Simulation summary

RPBE ΔSCF on r2SCAN+rVV10 geometries run on Mo(110), with half a layer of O in threefold hollows (2×1), C atom (in C2H5; bonded to 2 H and C, and to 2 Mo of the surface) of reacted AlEt3 (split into C4H10Al (on O) and C2H5 (on Mo)), coverage 0.89 per nm² (remark: its lab check passed, but had no case like this; other products may be lower) finished: Fermi-referenced C 1s XPS binding energy calibrated to a single measured peak = 283.62 eV
RPBE ΔSCF on r2SCAN+rVV10 geometries run on Si-terminated bare CoSi2(111) surface (outermost trilayer Si-Co-Si), C atom (bonded to 3 H and Al, and to Co of the surface) of intact adsorbed AlMe3, adsorbate coverage of 0.91 per nm² (remark: its lab check passed, but had no case like this; at best metastable, as a reacted form is lower) finished: Fermi-referenced C 1s XPS binding energy calibrated to a single measured peak = 283.82 eV
RPBE ΔSCF on r2SCAN+rVV10 geometries run on bare RuAl(110), C atom (bonded to 3 C and Ru) of intact adsorbed Ru(EtCp)2, coverage 1.00 per nm² (remark: its lab check passed, but had no case like this; partly dissociated, with a bond stretched by over 18%; at best metastable, as a reacted form is lower) finished: Fermi-referenced C 1s XPS binding energy calibrated to a single measured peak = 284.61 eV
PBEsol ΔSCF on r2SCAN+rVV10 geometries run on hydroxylated m-HfO2(-111) slab with 2.3 singly coordinated and 2.3 bridge-bonded OH groups per nm² of surface, C atom (bonded to 2 H and 2 C; 2.4 Å above the adsorbate-free surface's top heavy atom; one of 3 alike) of intact adsorbed HexSH, adsorbate coverage of 0.76 per nm² (remark: its lab check passed, but had no case like this) finished: C 1s core-level binding energy (CLBE, from the surface's pre-adsorption vacuum level, aligned to one measured peak) = 289.86 eV
r2SCAN ΔSCF on r2SCAN+rVV10 geometries run on α-cristobalite SiO2(101) with 4.9 Q³ silanols/nm², C atom (in C2H5Zn; bonded to 3 H and C) of the adsorbed product of the step O-SiMe3* + ZnEt2 → O-ZnEt* + SiMe3Et (earlier: SiMe3(NMe2) binds at O-H and loses NMe2 as HNMe2), adsorbate coverage of 0.61 per nm² (remark: its lab check passed, but had no case like this; the product may have lower forms) finished: C 1s core-level binding energy (CLBE, from the surface's pre-adsorption vacuum level, aligned to one measured peak) = 290.13 eV
PBEsol ΔSCF on r2SCAN+rVV10 geometries run on InGaZnO4 (amorphous, bare surface), C atom (in CH3Al; bonded to 3 H and Al) of the adsorbed product of the step AlMe2* → AlMe* + Me* (earlier: AlMe3 monomer dissociates at its bond to Me), adsorbate coverage of 0.86 per nm² (remark: its lab check passed, but had no case like this; one small patch, and a learned potential made the glass; the product may have lower forms) finished: C 1s core-level binding energy (CLBE, from the surface's pre-adsorption vacuum level, aligned to one measured peak) = 289.55 eV
HSE06 ΔSCF on r2SCAN+rVV10 geometries run on hydroxylated (0001) surface of α-Al2O3 with a bridging OH density of 15.3 nm⁻², C atom (bonded to 3 H and C; one of 3 alike) of intact adsorbed GaEt3, adsorbate coverage of 0.73 per nm² (remark: its lab check passed, but had no case like this) finished: C 1s core-level binding energy (CLBE, from the surface's pre-adsorption vacuum level, aligned to one measured peak) = 288.85 eV
r2SCAN ΔSCF on r2SCAN+rVV10 geometries run on clean monoclinic ZrO2(-111) surface, C atom (in C6H18HfN3; bonded to 3 H and N; one of 6 alike) of the adsorbed product of the step Hf(NMe2)4 → Hf(NMe2)3* + NMe2*, adsorbate coverage of 0.75 per nm² (remark: its lab check passed, but had no case like this; the product may have lower forms) finished: C 1s core-level binding energy (CLBE, from the surface's pre-adsorption vacuum level, aligned to one measured peak) = 290.79 eV
HSE06 ΔSCF on r2SCAN+rVV10 geometries run on gaseous tris(N,N'-diisopropylformamidinato)indium (In(iPr-fmd)3), C atom (bonded to 3 H and C; one of 12 alike), free molecule (remark: its lab check passed, but lacked some of these elements) finished: C 1s XPS binding energy on the vacuum scale with single-line experimental calibration = 289.82 eV, shift in C 1s core ionisation energy relative to carbon attached to 4 H in CH4 gas = -1.02 eV
r2SCAN ΔSCF on r2SCAN+rVV10 geometries run on clean (110) surface of tungsten, C atom (bonded to 3 H and C; one of 2 alike) of intact adsorbed 3-hexyne, adsorbate coverage of 0.88 per nm² (remark: its lab check passed, but had no case like this) finished: Fermi-referenced C 1s XPS binding energy calibrated to a single measured peak = 284.80 eV
r2SCAN ΔSCF on r2SCAN+rVV10 geometries run on Ru(0001), with a quarter layer of O in hcp hollows (2×2), C atom (bonded to 3 H and S) of intact adsorbed MeSO3H, coverage 0.99 per nm² (remark: its lab check passed, but had no case like this; at best metastable, as a reacted form is lower) finished: Fermi-referenced C 1s XPS binding energy calibrated to a single measured peak = 285.39 eV
HSE06 ΔSCF on r2SCAN+rVV10 geometries run on clean Si(100)-p(2×2) with buckled dimers, C atom (in C3H8N; bonded to 3 H and C) of the adsorbed product of the step Hf(NEtMe)4 → Hf(NEtMe)3* + NEtMe*, adsorbate coverage of 0.85 per nm² (remark: its lab check passed, but had no case like this; the product may have lower forms) finished: C 1s core-level binding energy (CLBE, from the surface's pre-adsorption vacuum level, aligned to one measured peak) = 289.84 eV
RPBE ΔSCF on r2SCAN+rVV10 geometries run on Ir(111)-(2×2) with 0.25 ML of O in fcc sites, C atom (bonded to 2 H, C and Ga; one of 3 alike) of intact adsorbed GaEt3, adsorbate coverage of 0.98 per nm² (remark: its lab check passed, but had no case like this; at best metastable, as a reacted form is lower) finished: Fermi-referenced C 1s XPS binding energy calibrated to a single measured peak = 282.89 eV
HSE06 ΔSCF on r2SCAN+rVV10 geometries run on bare h-La2O3(0001), C atom (in C2H6N; bonded to 3 H and N, and to La of the surface) of the adsorbed product of the step SiMe3(NMe2) → SiMe3* + NMe2*, adsorbate coverage of 0.83 per nm² (remark: its lab check passed, but had no case like this; the product may have lower forms; a little less sure, as it converged slowly) finished: C 1s core-level binding energy (CLBE, from the surface's pre-adsorption vacuum level, aligned to one measured peak) = 290.34 eV
r2SCAN ΔSCF on r2SCAN+rVV10 geometries run on bare NiAl (110) substrate, C atom (bonded to 2 H and C, and to Ni of the surface; one of 2 alike) of intact adsorbed C2H4, adsorbate coverage of 1.08 per nm² (remark: its lab check passed, but had no case like this) finished: Fermi-referenced C 1s XPS binding energy calibrated to a single measured peak = 283.96 eV
HSE06 ΔSCF on r2SCAN+rVV10 geometries run on gaseous 1-dimethylamino-2-propanol (Hdmap), C atom (bonded to 2 H, N and C), isolated molecule finished: C 1s XPS binding energy on the vacuum scale with single-line experimental calibration = 291.27 eV, shift in C 1s core ionisation energy relative to carbon attached to 4 H in CH4 gas = 0.43 eV
r2SCAN ΔSCF on r2SCAN+rVV10 geometries run on (0001) face of beta-Si3N4 bearing 6.0 NH2 and 6.0 NH species per square nanometre, C atom (bonded to 3 H and Al) of intact adsorbed AlMeCl2, adsorbate coverage of 0.67 per nm² (remark: its lab check passed, but had no case like this) finished: C 1s core-level binding energy (CLBE, from the surface's pre-adsorption vacuum level, aligned to one measured peak) = 287.42 eV
HSE06 ΔSCF on r2SCAN+rVV10 geometries run on gaseous (tert-butylimido)tris(diethylamido)niobium (Nb(NtBu)(NEt2)3), C atom (bonded to 3 H and C; the higher in binding energy of 2 such; one of 6 alike), free molecule (remark: its lab check passed, but lacked some of these elements) finished: C 1s XPS binding energy on the vacuum scale with single-line experimental calibration = 289.97 eV, shift in C 1s core ionisation energy relative to carbon attached to 4 H in CH4 gas = -0.87 eV
r2SCAN ΔSCF on r2SCAN+rVV10 geometries run on clean (111) surface of copper, C atom (bonded to 3 H and S) of intact adsorbed MeSH, adsorbate coverage of 1.14 per nm² (remark: its lab check passed, but had no case like this) finished: Fermi-referenced C 1s XPS binding energy calibrated to a single measured peak = 285.37 eV
HSE06 ΔSCF on r2SCAN+rVV10 geometries run on Si0.5Ge0.5(100)-(2×1), with one H on each dimer atom, C atom (in C4H9O; bonded to 3 H and C) of reacted butanal (turned into C4H9O (with H from the slab, on Si)), coverage 0.82 per nm² (remark: one random arrangement of the alloy; other products may be lower) finished: C 1s core-level binding energy (CLBE, from the surface's pre-adsorption vacuum level, aligned to one measured peak) = 289.42 eV
HSE06 ΔSCF on r2SCAN+rVV10 geometries run on gaseous trimethoxy(phenyl)silane (SiPh(OMe)3), C atom (bonded to 3 H and O; one of 3 alike), isolated molecule finished: C 1s XPS binding energy on the vacuum scale with single-line experimental calibration = 292.15 eV, shift in C 1s core ionisation energy relative to carbon attached to 4 H in CH4 gas = 1.31 eV
HSE06 ΔSCF on r2SCAN+rVV10 geometries run on gaseous (3-dimethylaminopropyl)dimethylindium (InMe2(dmp)), C atom (bonded to 3 H and In; one of 2 alike), free molecule (remark: its lab check passed, but lacked some of these elements) finished: C 1s XPS binding energy on the vacuum scale with single-line experimental calibration = 288.76 eV, shift in C 1s core ionisation energy relative to carbon attached to 4 H in CH4 gas = -2.08 eV
PBEsol ΔSCF on r2SCAN+rVV10 geometries run on gaseous trimethylantimony (SbMe3), C atom (bonded to 3 H and Sb; one of 3 alike), isolated molecule (remark: its lab check passed, but lacked some of these elements) finished: C 1s XPS binding energy on the vacuum scale with single-line experimental calibration = 289.86 eV, shift in C 1s core ionisation energy relative to carbon attached to 4 H in CH4 gas = -0.98 eV